Within rev-vdW-DF2//r²SCAN+rVV10, the reaction RuO4 → RuO3* + O* at a full inhibitor layer of HCOOH (bound by HCOOH → CHO2* + ½ H2; 5.6 per nm²) on bare TiN(100) slab (1.78 nm² surface unit cell) (remark: not checked against measurements; its electronic state is in doubt) is found to have a transition-state energy referenced to the reactants at infinite separation of 0.28 eV and a ΔE$_{TS}$ = E$_{TS}$(with inhibitor) − E$_{TS}$(without inhibitor), best site on each surface of 5.89 eV.
Within transition-state theory on r²SCAN+rVV10, the reaction Si-N + H2O → Si-OH + H-N of one molecule with one Si-N bond in amorphous SiBCN with 8% H (modelled as Si28B24N54C8H10) (at one 1.72 Å bond picked as typical, with the attacked Si bonded to 3 N and 1 C, and the leaving N to 1 B and 2 Si at angles of 108° and 117° to the bond) (remark: not checked against measurements; the glass is a bond-switching model; other bonds change too; includes the molecule's move from another atom, where it may react more easily; the attacked bond doesn't fully break; no tunnelling or back reaction) is found to have a decadic logarithm of the kinetic prefactor in s⁻¹ with the zero-point vibrational term at 25 °C of 14.0, a decadic logarithm of the kinetic prefactor in s⁻¹ with the zero-point vibrational term at 400 °C of 13.5 and a decadic logarithm of the kinetic prefactor in s⁻¹ with the zero-point vibrational term at 900 °C of 13.4.
Within HSE06 on r²SCAN+rVV10 geometries, an unsupported 2-cation-layer (010) slab cleaved from ferroelectric o-HfO$_2$ (Pca21) (polar axis [001], H$_2$O-covered surfaces (2 H$_2$O/26 Å² each)) (remark: not checked against measurements; sensitive to the arrangement of H) is found to have a vacuum-level difference ΔE$_{vac}$ between the two sides (absolute value) of 0.00 eV and an ionization potential change ΔI compared with the bare slab (bulk valence band top to vacuum level, both faces averaged) of -0.46 eV.
Within HSE06+rVV10 on r²SCAN+rVV10 geometries, free-standing defect-free H-phase WSe$_2$ monolayer with one Al adatom, at 4% biaxial tensile strain (remark: the same calculation in r2SCAN+rVV10 missed its lab check) is found to have an adsorption energy at the most stable site, relative to the isolated atom (positive = bound) of 2.17 eV and a saddle-point energy for permeation relative to the free atom of -0.16 eV.
MoOCl$_3$ adsorbate on Mo$_3$Si(110), Si-terminated was studied in r²SCAN+rVV10//rev-vdW-DF2 (remark: the same calculation in rev-vdW-DF2 missed its lab check), where its E$_{ad}$ (negative = bound) equals -3.25 eV and its ΔE$_f$ [Mo(s), HCl(g), H$_2$O(g), H$_2$(g) reference] equals -3.72 eV.
gaseous SnCl3(OEt) (name: trichloro(ethoxo)tin) was studied in ωB97M-V//ωB97X-D3(BJ) (remark: not checked against measurements), where its vertical ionisation energy (VIE) equals 10.64 eV, its vertical electron affinity equals 0.80 eV, its EA_adiab equals 2.21 eV and its anion VDE equals 3.52 eV.
Within r²SCAN on r²SCAN+rVV10 geometries, a Si atom (bonded to O and 3 C) of intact adsorbed SiMe3(OMe) on bare Rh(111) (coverage 1.01 per nm²) (remark: the hole is probably overscreened in this small cell) is found to have a Bader charge of Si with the core hole (hole charge included) of 2.19 e and an adsorbate Bader electron gain in the core-hole state (overstates charge transfer) of 0.35.
a pair of neutral Cu and Os atoms in vacuum (lowest electronic state found, head-on collision, vs. center-of-mass energy) was studied in scalar-relativistic CCSD(T) (remark: not checked against measurements; lacks spin-orbit coupling, which matters here), where its turning-point distance for a collision energy of 1 eV equals 1.871 Å, its turning-point distance for a collision energy of 30 eV equals 1.340 Å and its turning-point distance for a collision energy of 100 eV equals 1.087 Å.
P on Se's site in free-standing monolayer MoSSe (Janus 2H) was studied in rev-vdW-DF2 (remark: such values missed their lab check), where its (+1/0) defect level above the top of the valence band equals -0.31 eV, its (+1/0) defect level below the bottom of the conduction band equals 1.93 eV, its ε(+1/0) − E$_{vac}$ equals -6.18 eV, its (0/-1) defect level above the top of the valence band equals 0.46 eV, its (0/-1) defect level below the bottom of the conduction band equals 1.15 eV and its ε(0/-1) − E$_{vac}$ equals -5.40 eV.
Within r2SCAN, an O atom (bonded to 1 In and 3 Ga; 3.80 Å from the defect) at interstitial H (charge +1; as a hydroxyl; nearest metals Ga at 2.3 Å, Ga at 2.5 Å, In at 3.2 Å, Ga at 3.4 Å and In at 3.5 Å) in amorphous phase of InGaZnO$_4$ (270 K/ps quench) (remark: such values missed their lab check; a learned potential made the glass; includes a lasting rearrangement of the glass) is found to have an electric quadrupole coupling constant C_Q of the O-17 nucleus of -3.31 MHz and a η$_Q$ of 0.83.
The reaction [C5H7O2]* + Ru(tmm)(CO)3 → [C5H7O2]Ru(tmm)(CO)2* + CO (Ru(tmm)(CO)3 = tricarbonyl(trimethylenemethane)ruthenium) at a full inhibitor layer of acetylacetone (enol) (bound by Hacac + OH* → C5H7O2* + H2O; 3.0 per nm²), less one molecule per cell, on hydroxylated monoclinic ZrO$_2$ ($\bar{1}$11) surface with a bridging OH density of 4.5 nm⁻² (1.33 nm² surface unit cell) was studied in HSE06-D3(BJ)//r²SCAN+rVV10 (remark: not checked against measurements; the reference layer relaxed to a lower form), where its ΔE, separated reactants → adsorbed products equals 1.15 eV and its energy of the separated products relative to the separated reactants equals 0.96 eV.
SnO2 (P42/mnm) with Cl on 1.56% of the O sites (8.6×10²⁰ cm⁻³) (periodic array of neutral dopants, at the undoped r2SCAN lattice, site symmetry mm2, no spin-orbit coupling) was studied in HSE06 on r²SCAN geometries (remark: not checked against measurements; another form is close in energy, and other methods may prefer it), where its ratio of free-electron concentration to dopant concentration equals 1.